formula & symmetry & system & theory & remark & result \\
\hline
aqueous cleavage of the Ge-Si bond of Ge(OSiH3)(SiH3)2-SiH3 (a cluster model of SiGe under its native oxide) by water & - & microsolvated by 3 additional waters, in pure water, direct adduct-free channel & ωB97M-V/SMD//B3LYP-D4 & this method missed its lab check & ΔE$_{el}$(separated reactants → reactant complex) -28.4 kJ/mol; electronic energy of the transition state relative to the separated reactants (Ge-O forms, Ge-Si breaks and H transfer) 125.7 kJ/mol; relative electronic energy of the product complex (separated reactants set to zero) -35.8 kJ/mol \\
LuCd$_{2}$ & P6/mmm, no. 191 & r²SCAN geometry & r2SCAN + SOC + Boltzmann transport with a constant mean free path & the same calculation in r2SCAN missed its lab check; the lattice has imaginary phonons at 295 K in one or more functionals; the mean Hall coefficient's sign depends on the scattering that is assumed & ordinary Hall effect (OHE) coefficient in a weak a-axis magnetic field at 295 K (negative for electrons) -1.68 ×10⁻¹⁰ m³/C; ordinary weak-field Hall coefficient at 295 K with the field along the c axis (negative for electron-like carriers) 2.66 ×10⁻¹⁰ m³/C; directionally averaged low-field Hall coefficient R$_{0}$ at T = 295 K -0.236 ×10⁻¹⁰ m³/C \\
In-Ga-O in the amorphous phase (In:Ga at. ratio 1:2) & - & O atom (bonded to 2 In and 1 Ga; to 3 In and 1 Ga without the defect; 2.10 Å from the defect) at interstitial H (charge -1; as a hydroxyl; nearest metals Ga at 2.4 Å, In at 2.5 Å, In at 2.8 Å, Ga at 2.9 Å and Ga at 3.0 Å) & r²SCAN & such values missed their lab check; a learned potential made the glass; it may ionize in a larger cell; metals trap two of the electrons, and in HSE06 such forms are almost never as stable as charge +1 & ¹⁷O C_Q 2.48 MHz; EFG asymmetry parameter η 0.89 \\
thermal ALD of Ru on Ru(0001) from Ru(Me-amd)2(CO)2, then HI, then H2 & - & doses: 10 Pa for 2 s then 100 Pa for 10 s then 100 Pa for 10 s, with 5 s purges, Me-amd: N,N'-dimethylacetamidinate & a mean-field microkinetic model on rev-vdW-DF2 (worse than guessing on published processes) & this model missed its lab check; the model has no sink for the precursor's carbon, so any that stays limits growth; no growth of Ru, with solid C favoured; that may be false, as this functional puts deposition too far uphill & net Ru deposition per ALD cycle at 100 °C 0.00 atoms/nm² \\
near-interface dangling-bond defect on a Si atom bonded to three O atoms, in SiO$_{2}$ on (001) silicon (model 4) & - & 3.3 Å into the amorphous SiO2 from interface 1, total charge 0, reaction: Si• + H2 → Si-H + H & HISS + transition-state theory with a kT/h prefactor & one path at one site in one model; the products have a lower arrangement; the same calculation in HSE06 missed its lab check & log10 of the reverse-reaction rate per second with zero-point vibrational energy correction, 125 °C 9.4; log10 of the reverse-reaction rate per second with zero-point vibrational energy correction, 400 °C 11.1 \\
the gas-phase dissociation SbCl2(NCO) → SbCl(NCO) + Cl & - & - & r2SCAN-D4//ωB97X-D3(BJ) & not checked against measurements & bond dissociation energy at 0 K 3.40 eV \\
OH⁻-mediated Y–O bond cleavage in the Y(OH)$_{2}$(H$_{2}$O)-OSi(OH)$_{3}$ cluster model of yttrium silicate in aqueous solution & - & 1 M etchant, +3 explicit H2O, hydrolytic cleavage & ωB97M-V/SMD//B3LYP-D4 & this method missed its lab check; the metal has fewer neighbors than in many solids, so may react far more easily than its film; the metal may hold too few waters; ωB97M-V's barriers on metals are below measured ones; forms with a further bridge, which can be much lower, were left out & ΔE‡_elec(gas) contribution to ΔG‡ (25 °C) 25.7 kJ/mol; ΔΔG‡_solv (continuum model, 25 °C) 10.8 kJ/mol; zero-point correction to the Gibbs free energy barrier at 25 °C -2.1 kJ/mol; thermal correction to ΔH‡ at 25 °C (ZPE not included) -4.1 kJ/mol; −TΔ‡S (25 °C) 6.8 kJ/mol \\
RhO(CH$_{2}$CHCH$_{2}$)(a) → RhO(a) + CH$_{2}$CHCH$_{2}$(a) on the rhodium (111) surface & - & - & RPBE//rev-vdW-DF2 & - & transition-state energy relative to the adsorbed reactant 1.00 eV \\
amorphous SiO2 with 4.1 OH per nm² & - & reaction O-H* + O-SiH2I* → (O)2SiH2* + HI (later ligand exchange; following O-H* + SiH2I2 → O-SiH2I* + HI; the grafted Si is bonded to one O of the surface), 1.45 nm² cell & r2SCAN+rVV10 & not checked against measurements; one patch of a glass that a learned potential made & reaction energy with products at infinite separation 0.21 eV; surface reaction energy excluding product desorption -0.09 eV; product desorption energy 0.30 eV \\
hydroxyl-terminated monoclinic HfO$_{2}$($\bar{1}$11) with 2.3 terminal and 2.3 bridged OH per nm² & - & band of the torsion of OH bonded to Hf (mixed with the Hf-O stretch of OH bonded to Hf; one mode per cell) at the reacting site before the step O-H* + SiMe3(NMe2) → O-SiMe3* + HNMe2, supercell cross-section 1.3 nm² & r2SCAN+rVV10 & - & relative contribution of the named vibration to the band 66 % \\
the reaction CCHCCHCO* → CHCCHC* + CO* on Co(0001) & - & - & r2SCAN+rVV10//rev-vdW-DF2 & not checked against measurements; its magnetic state may differ from rev-vdW-DF2's & ΔE$_{r}$ (each adsorbed species calculated separately) -0.57 eV \\
gas-phase reaction GeCl3(NEtMe) → GeCl3(NHMe) + C2H4 & - & - & ωB97M-V//PBE0-D3(BJ) & not checked against measurements & ΔH_298K for the reaction 80.1 kJ/mol; Gibbs free energy of reaction at 298 K and 1 bar 30 kJ/mol; Gibbs free energy of reaction at 500 K and 1 bar -6 kJ/mol; Gibbs free energy of reaction at 700 K and 1 bar -41 kJ/mol \\
gas-phase reaction Si(NHEt)(OMe)3 → Si(NH2)(OMe)3 + C2H4 & - & - & ωB97M(2)//PBE0-D3(BJ) & not checked against measurements & enthalpy of activation, ΔH‡, at T = 298 K for one step 299.2 kJ/mol \\
interstitial H in amorphous In-Ga-Zn oxide (In:Ga:Zn = 1:2:1) & - & 171-atom sample no. 3 & r²SCAN & a learned potential made the glass; the activation energy is too high, to judge by measurements & activation energy for long-range migration out of the deepest trap site, charge +1 1.44 eV \\
low-density amorphous structure of InGaZnO$_{4}$ at 5.53 grams per cubic centimetre & - & Ga atom (bonded to 4 O; 3.85 Å from the defect) (the higher in coupling of 2 such) at interstitial H (charge -1; as a hydroxyl; nearest metals Ga at 2.4 Å, Ga at 2.5 Å, Zn at 2.5 Å, Zn at 2.7 Å and In at 2.9 Å) & LAK on r2SCAN geometries & such values missed their lab check; a learned potential made the glass; metals trap two of the electrons, and in HSE06 such forms are almost never as stable as charge +1; includes a lasting rearrangement of the glass & nuclear quadrupole coupling constant C_Q of ⁷¹Ga 13.9 MHz \\
clean TiSi$_{2}$(001) with the C54 structure & - & reaction Hf(NMe2)4 → Hf(NMe2)3* + NMe2* (Hf(NMe2)4 = tetrakis(dimethylamido)hafnium) at a full inhibitor layer of trimethoxy(propyl)silane (bound by Si(nPr)(OMe)3 → SiC5H13O2* + CH3O*; 1.3 per nm²), simulation cell cross-section 1.57 nm² & rev-vdW-DF2//r2SCAN+rVV10 & not checked against measurements; the slab has a lower form & reaction energy from the separated reactants to the adsorbed products -0.16 eV \\
LaAg3Al2 & P6/mmm & r2SCAN structure & r2SCAN + Boltzmann transport with a constant mean free path & this method missed its lab check & 295 K Hall concentration (unsigned, from the mean Hall coefficient) 2.96 ×10²² cm⁻³; μ$_{H}$/λ at 295 K (mean free path λ in nm) 1.46 cm²/(V s) \\
AuAl & P21/m & (111) top surface, current along [1-10], single crystal with fully diffuse surfaces & r2SCAN + a Boltzmann size-effect model & not checked against measurements; its bulk resistivity comes from a calculation that missed its lab check & square-wire resistivity at 295 K and 5 nm linewidth 57.1 μΩ·cm; square-wire resistivity at 295 K and 10 nm linewidth 36.7 μΩ·cm; square-wire resistivity at 295 K and 20 nm linewidth 26.6 μΩ·cm \\
bromine–hafnium neutral-atom pair in isolation & - & lowest state identified, negative values mean the hafnium end is negative & scalar-relativistic r2SCAN & - & μ at 1.4 Å separation 0.19 D; μ at 1.5 Å separation 0.45 D; μ at 1.6 Å separation 0.50 D; μ at 1.8 Å separation 0.30 D; μ at 2 Å separation 0.17 D; μ at 2.2 Å separation 0.37 D \\
a parallel bilayer of MoSe2 sliding from AbA BcB to AbA CaC stacking & - & at +4% biaxial strain, sites lettered from the bottom, anions in capitals & rev-vdW-DF2 & not checked against measurements & lattice parameter fixed to that of the isolated monolayer at the same strain 3.426 angstrom; Δ(V$_{vac}$,top − V$_{vac}$,bottom) 137.0 mV; switchable 2D polarization (half the absolute change in out-of-plane dipole moment per unit area) 0.607 pC/m; single-layer 2D elastic constant C$_{11}$ 85.6 N/m; single-layer 2D elastic constant C$_{12}$ 19.7 N/m \\
Si(100)-2×1 with the dangling bond of every dimer atom saturated by one F & - & etch step (*Si)2(*SiF)Si• + CH2F2(g) → (*Si)2(*SiF)SiF + CH2F(g) (the dangling bond taking F from CH2F2), supercell cross-section 1.18 nm² & transition-state theory on r2SCAN+rVV10 & this method missed its lab check on barriers; semilocal DFT tends to lower or remove radicals' barriers & base-10 logarithm of the reaction rate in s⁻¹ per unoccupied site, starting from the gaseous reactant at 1 Torr and 25 °C -4.6; base-10 logarithm of the reaction rate in s⁻¹ per unoccupied site, starting from the gaseous reactant at 1 Torr and 250 °C -1.4; base-10 logarithm of the reaction rate in s⁻¹ per unoccupied site, starting from the gaseous reactant at 1 Torr and 600 °C 0.5; log10 of the forward rate constant (s⁻¹) at 25 °C, starting from the adsorbed reactant -0.7; log10 of the forward rate constant (s⁻¹) at 250 °C, starting from the adsorbed reactant 5.2; log10 of the forward rate constant (s⁻¹) at 600 °C, starting from the adsorbed reactant 8.4 \\
gaseous MoH2Cl & - & name: chlorodihydridomolybdenum & ωB97M-V without VV10//ωB97X-D3(BJ) & not checked against measurements & mean static electronic polarisability 9.13 Å³ \\
gas-phase dissociative ionization e⁻ + Ge(NMe2)4 → Ge(NMe2)3 + NMe2⁺ + 2 e⁻ & - & - & PBE0-D3(BJ)//ωB97X-D3(BJ) & not checked against measurements; a ground state's spin is unsure; the ion is taken intact, though it has a lower isomer & reaction threshold energy from thermochemistry at 0 K 11.59 eV \\
gaseous SiH2(C2H4)⁻ & - & doublet, rearranged, anion of: (ethylene)dihydridosilicon & ωB97X-D3(BJ) & the ion is at best metastable & zero-point vibrational energy (ZPVE) 1.779 eV \\
bare Mo(110) & - & surface Mo atom (bonded to 10 Mo, and to Mo and Cl of the adsorbate; level with the adsorbate-free surface's top heavy atom; one of 3 alike) beside the adsorbed product of the step MoCl5 → MoCl4* + Cl*, coverage 0.89 per nm² & r2SCAN ΔSCF on r2SCAN+rVV10 geometries & its lab check passed, but had no case like this; the product may have lower forms & molybdenum 3d5/2 electron binding energy below the Fermi level after calibration against a single experimental peak 227.71 eV; molybdenum 3d5/2 core-electron binding energy shift (ΔCEBE) from the same level in the substrate -0.18 eV; initial-state contribution to the Mo 3d5/2 core-level shift relative to the substrate peak -0.19 eV; final-state component of the Mo 3d5/2 CLS (referenced to the substrate line) 0.01 eV \\
germanium–bismuth neutral-atom pair in isolation & - & zero of energy at infinitely separated atoms, lowest electronic state obtained & scalar-relativistic r2SCAN & not checked against measurements & pair interaction energy at an interatomic distance of 0.35 Å 9171.3 eV; pair interaction energy at an interatomic distance of 0.4 Å 6339.2 eV; pair interaction energy at an interatomic distance of 0.45 Å 4485.0 eV; pair interaction energy at an interatomic distance of 0.5 Å 3201.9 eV; pair interaction energy at an interatomic distance of 0.6 Å 1707.8 eV; pair interaction energy at an interatomic distance of 0.7 Å 984.2 eV \\
lone Co adatom at a square-microfaceted A step on Al(111) & - & - & transition-state theory on r2SCAN+rVV10 & this method missed its lab check on barriers; the adatom is metastable, as it's lower once it enters or rearranges the surface; the prefactor is assumed, and may be tenfold off & step-down rate per path via exchange with a step-edge atom at 25 °C 2.9e+09 s⁻¹; step-down rate per path via exchange with a step-edge atom at 100 °C 1.2e+10 s⁻¹; step-down rate per path via exchange with a step-edge atom at 250 °C 6e+10 s⁻¹; step-down rate per path via exchange with a step-edge atom at 400 °C 1.5e+11 s⁻¹ \\
C_i near the SiO$_{2}$/4H-SiC(11$\bar{2}$0) interface & - & 0.8 Å into the amorphous SiO2 from interface 1, bonded to 1 C + 1 O at charge +2, bonded to 1 C + 1 O + 1 Si at charge 0 & HSE06 & one site in one model & total spin moment in charge state +2 0.00 Bohr magnetons; C–O bond length, the shortest bond of the C atom, in charge state +2 1.131 angstrom; partial charge of the carbon atom from intrinsic atomic orbitals, charge state +2 0.56 e \\
α-Al$_{2}$O$_{3}$ & R$\bar{3}$c, no. 167 & interstitial platinum atom, lowest formation energy configuration for each q & DD-r2SCAN & not checked against measurements & relaxation volume of the defect with charge +1, electron chemical potential at the VBM 20.8 Å³; trace of the relaxation volume tensor for q = +1, E$_{F}$ at the CBM 28.8 Å³ \\
boron–iodine neutral-atom pair in isolation & - & lowest state found, impact parameter b = 0, vs. E$_{cm}$ & scalar-relativistic LDA & not checked against measurements & distance of closest approach at 1 eV 1.533 angstrom; distance of closest approach at 3 eV 1.475 angstrom; distance of closest approach at 10 eV 1.340 angstrom; distance of closest approach at 30 eV 1.144 angstrom; distance of closest approach at 100 eV 0.866 angstrom; distance of closest approach at 300 eV 0.628 angstrom \\
the gas-phase dissociative ionization e⁻ + Pt(CO)2(PH3) → Pt(CO)2⁺ + PH3 + 2 e⁻ & - & - & CCSD(T)//ωB97X-D3(BJ) & not checked against measurements & reaction threshold energy from thermochemistry at 0 K 9.89 eV \\
gas-phase ion-pair formation e⁻ + LaCl2(NMe2) → LaCl2⁺ + NMe2⁻ + e⁻ & - & - & ωB97M-V//ωB97X-D3(BJ) & not checked against measurements & reaction threshold energy from thermochemistry at 0 K 9.17 eV \\